1. Y6AlGaN8 (space group C2/m): PET-OMAD-S (machine-learned potential) mean atomic volume 12.9 Å3/atom